compound; symmetry; functional; shear modulus [GPa]; Young's modulus [GPa]
Tl2HgS4; P-42m, tetragonal; r²SCAN+rVV10; 15; 39
CaSiTeO6; P-31c; r2SCAN; 71; 181
Bi4AsO4Te; Cmmm, orthorhombic; r2SCAN; 26; 70
Sr6CoAl2Ta3O18; Immm, orthorhombic; r²SCAN+rVV10; 123; 305